DFT results

Task: estimate the rev-vdW-DF2 result for trigonal ScTe2 in P-3m1, trigonal.
Answer: mass density 5.63 g cm⁻³, formation energy ΔEcp relative to the most competing phases 121 meV/atom and density of states at the Fermi energy 0.65 per eV per atom

Task: estimate the r2SCAN result for ZrGeSi in I41/amd.
Answer: mass density 6.07 g cm⁻³, formation energy ΔEcp relative to the most competing phases 9 meV/atom, cohesive energy 5.39 eV/atom and density of states at the Fermi energy 0.20 per eV per atom

Q: What does r2SCAN give for α-W2C in P-3m1?
A: The mass density is 16.82 g cm⁻³, the formation energy ΔEcp relative to the most competing phases is 184 meV/atom, the cohesive energy is 7.78 eV/atom and the density of states at the Fermi energy is 0.45 per eV per atom.
In experiments on W2C (P-3m1), the density is 17.2 g/cm³ (Mo2C type, pycnometer). In experiments on W2C (hexagonal), the cohesive energy is 8.44 eV per atom (atomization energy from thermochemical data at 298 K).

Task: estimate the r2SCAN result for Zn2Ga3AlO8 in R-3m.
Answer: mass density 5.79 g cm⁻³, formation energy ΔEcp relative to the most competing phases 6 meV/atom and cohesive energy 4.90 eV/atom

Task: estimate the r2SCAN result for tetragonal Bi2NiO4 in P4_2/mbc, tetragonal.
Answer: mass density 8.15 g cm⁻³, formation energy ΔEcp relative to the most competing phases 34 meV/atom and cohesive energy 4.16 eV/atom

Q: What does r2SCAN give for W5ReSi12 in P2/m?
A: The mass density is 9.97 g cm⁻³, the formation energy ΔEcp relative to the most competing phases is 24 meV/atom, the cohesive energy is 6.04 eV/atom and the density of states at the Fermi energy is 0.17 per eV per atom.

Task: estimate the r2SCAN+rVV10 result for monoclinic La2MgSnO6 in P2_1/c, monoclinic.
Answer: mass density 6.68 g cm⁻³, formation energy ΔEcp relative to the most competing phases -21 meV/atom and cohesive energy 6.21 eV/atom

Task: estimate the r2SCAN result for CoMnV5N7 in P3m1.
Answer: mass density 6.51 g cm⁻³, formation energy ΔEcp relative to the most competing phases 43 meV/atom, cohesive energy 5.64 eV/atom and density of states at the Fermi energy 0.14 per eV per atom

Task: estimate the r2SCAN+rVV10 result for Cs4NbAlSb4 in I222.
Answer: mass density 4.39 g cm⁻³, formation energy ΔEcp relative to the most competing phases 66 meV/atom and cohesive energy 3.00 eV/atom

Task: estimate the r2SCAN result for Sc7Ga(AsO4)8 in Fmm2 (no spin).
Answer: mass density 4.54 g cm⁻³ and cohesive energy 5.36 eV/atom

Q: What does HSEsol give for Cs16Ag7In8GaCl48 in Fm-3m?
A: The mass density is 4.08 g cm⁻³ and the formation energy ΔEcp relative to the most competing phases is 20 meV/atom.

Q: What does r2SCAN give for monoclinic Cu8HfTa7O24 in P2, monoclinic?
A: The mass density is 7.01 g cm⁻³, the formation energy ΔEcp relative to the most competing phases is 56 meV/atom, the cohesive energy is 6.33 eV/atom and the density of states at the Fermi energy is 0.30 per eV per atom.